Calculated properties

DFT-PBEsol predicts that orthorhombic CuPd7P2 (space group Fmmm, #69) (remark: doubtful: it relaxed to a cell whose proportions differ from the given one's by over 8%) has a density of electronic states g(E) within roughly 0.4 eV on either side of the Fermi level of 0.474 states/eV per atom.
DFT-HSE06 gives a Sb-for-Te substitution (site 2 of 2) in trigonal WNbSe3Te (space group P3m1, #156) (1-in-6 replacement) (remark: doubtful: it includes the strain energy of another functional's geometry) a substitution energy E_sub of 1.43 eV.